Calculated properties

r²SCAN+rVV10 with HSE06 band edges gives Ti3InN (100) on a LiI (100) substrate (remark: this method failed a lab check: a barrier's change between two metals on one substrate) an electron Schottky barrier of 1.83 eV and a hole Schottky barrier of 3.13 eV.
r²SCAN+rVV10 predicts that PtCoO2 (01-12)/Be (0001) has an interface separation energy of 2.67 J/m2, a shortest interfacial contact distance of 1.57 angstrom and an interfacial contact potential of -0.361 eV.
r²SCAN+rVV10 predicts that TeO2 (100)/Te2O5 (100) has an interface separation energy of 0.967 J/m2, a shortest interfacial contact distance of 1.94 angstrom and an interface dipole potential step ΔV of -1.85 eV.
r²SCAN+rVV10 predicts that Fm-3m NaBr(110) on Pm-3m RbGeI3(110), fit 2 has an interface separation energy of 0.210 J/m2, a shortest interfacial contact distance of 3.16 angstrom and an interface dipole potential step ΔV of -0.0119 eV.
r2SCAN predicts that Nb3BeC (niobium beryllium carbide) in Cmcm has a calculated Eg of 0.00 eV.
r²SCAN+rVV10 with HSE06 band edges gives the 4H SiC (11-20)/SnNb2O6 (100) heterojunction a valence band offset ΔEv (positive if lower in SnNb2O6) of 0.246 eV and a conduction band offset ΔEc (positive if lower in SnNb2O6) of 0.907 eV.
r2SCAN gives the Ti-Ni-Pt-Al compound TiNi4PtAl2 in I4/mmm a mean atomic volume of 12.2 Å³ per atom.
r²SCAN+rVV10 gives TiS3 (001)/cubic SrZrO3 (110) an interface separation energy of 0.466 J/m2, a shortest interfacial contact distance of 2.94 angstrom and an interface dipole potential step ΔV of -0.242 eV.
r²SCAN+rVV10 gives Au (111)/CaMoO4 (112) (remark: this method failed a lab check: work of separation) an interface separation energy of 0.483 J/m2.
r²SCAN+rVV10 gives 1L-ZrS2/1L-GeS an adhesion energy of 16.7 meV/Å^2, an interface spacing of 3.17 angstrom and a potential step due to the interface dipole of 0.262 eV.
r²SCAN+rVV10 predicts that 1L-SnSe contacted by NbC (100) (remark: the sheet didn't stay whole) has an unrelaxed W_sep of 0.760 J/m2, an interfacial separation d_int of 2.95 angstrom, a contact work function of 3.67 eV and a vacuum level shift on adding the 2D layer of 0.106 eV.
r2SCAN predicts that Ba4PbTi2SnO12 in P4/mmm has a calculated Eg of 1.94 eV.
r2SCAN gives HfTaNb2P3S in P3m1 an enthalpy of formation of -1.19 eV atom⁻¹.
r²SCAN with HSE06 band edges predicts that the α-FeSi2/BP (001) contact (remark: this method failed a lab check: a barrier's change between two contacts on one III–V crystal; this method failed a lab check: a barrier's change between two nitrides or other such compounds on Si or Ge) has an electron Schottky barrier of 1.34 eV and a hole Schottky barrier of 0.603 eV.
r²SCAN+rVV10 predicts that Fm-3m Pt(111) on P-3m1 Ta2C(0001), fit 2 has an interface separation energy of 6.21 J/m2, a shortest interfacial contact distance of 2.52 angstrom and an interfacial contact potential of 0.808 eV.
r²SCAN with hybrid band edges predicts that the a-Zr0.6Si0.4O2–4H-SiC interface (remark: a learned potential made the glass; this method failed a lab check: barrier for electrons) has a conduction-edge offset (barrier for electrons) of 1.02 eV.